| formula | method | result |
|---|---|---|
| interface between Ca and CdSe (0001̄) | DFT-r2SCAN | interfacial energy γ -3.99 J m⁻² |
| bilayer with WSi₂N₄ on top of SiH | r2SCAN+rVV10 with HSE06 band edges | CBO (top layer − the bottom layer) -0.295 eV |